Calculated properties

Calculations on Au₃VS₃Se (R3m, #160) with PBEsol+DMFT yield a max. long-lived d moment (PM state) of 0.101 Bohr magnetons and a maximum equal-time d-shell moment of 1.757 Bohr magnetons. Calculations on A15 Nb₃Rh with PBEsol+DMFT yield a max. long-lived d moment (PM state) of 0.120 Bohr magnetons, a maximum equal-time d-shell moment of 1.732 Bohr magnetons and a m*/m_band of 1.128. Calculations on Fe6GaGe (P4/mmm) with PBEsol+DMFT yield a max. long-lived d moment (PM state) of 1.812 Bohr magnetons and a maximum equal-time d-shell moment of 2.341 Bohr magnetons. Calculations on Lu2Ru3Pt (R-3m) with PBEsol+DMFT yield a max. long-lived d moment (PM state) of 0.151 Bohr magnetons, a maximum equal-time d-shell moment of 1.555 Bohr magnetons and a m*/m_band of 1.199. With PBEsol+DMFT, we obtain for V₂Sn (I4/mmm, #139) (+1% (100) biaxial strain) a max. long-lived d moment (PM state) of 0.234 Bohr magnetons, a maximum equal-time d-shell moment of 1.931 Bohr magnetons and a m*/m_band of 1.352. Calculations on PdSe2 (Pa-3) with PBEsol+DMFT yield a max. long-lived d moment (PM state) of 0.073 Bohr magnetons, a maximum equal-time d-shell moment of 0.895 Bohr magnetons and a m*/m_band of 1.085. With PBEsol+DMFT, we obtain for MoSTe (P6̄m2, #187) a max. long-lived d moment (PM state) of 0.035 Bohr magnetons, a maximum equal-time d-shell moment of 1.761 Bohr magnetons and a m*/m_band of 1.063. Calculations on TbRu₂B₂ (I4/mmm, #139) (-1.5% uniaxial deformation along [110]) with PBEsol+DMFT yield a max. long-lived d moment (PM state) of 0.120 Bohr magnetons, a maximum equal-time d-shell moment of 1.498 Bohr magnetons and a m*/m_band of 1.106.